First-principles data

ωB97M-V//ωB97X-D3(BJ) predicts that gaseous GaCp3 (name: tris(cyclopentadienyl)gallium) has a C 2p share of the extra electron's orbital in the relaxed anion of 35 %, a Ga 4p share of the extra electron's orbital in the relaxed anion of 34 %, a Ga 4s share of the extra electron's orbital in the relaxed anion of 25 % and a root-mean-square radius of the extra electron's orbital in the relaxed anion of 2.5 Å.

ωB97M-V//ωB97X-D3(BJ) gives gaseous SiMe3(hfac) (name: (hexafluoroacetylacetonato)trimethylsilane) a C 2p share of the extra electron's orbital in the relaxed anion of 64 %, a O 2p share of the extra electron's orbital in the relaxed anion of 26 %, a F 2p share of the extra electron's orbital in the relaxed anion of 4 %, a share of the extra electron's orbital in the relaxed anion that lies outside the free atoms' occupied shells of 4 % and a root-mean-square radius of the extra electron's orbital in the relaxed anion of 2.0 Å.

ωB97M-V//ωB97X-D3(BJ) gives gaseous Mn(OH)(hfac) (name: (hexafluoroacetylacetonato)(hydroxo)manganese) (remark: spin-contaminated) a C 2p share of the extra electron's orbital in the relaxed anion of 62 %, a O 2p share of the extra electron's orbital in the relaxed anion of 24 %, a Mn 3d share of the extra electron's orbital in the relaxed anion of 5 %, a F 2p share of the extra electron's orbital in the relaxed anion of 4 %, a share of the extra electron's orbital in the relaxed anion that lies outside the free atoms' occupied shells of 4 % and a root-mean-square radius of the extra electron's orbital in the relaxed anion of 2.0 Å.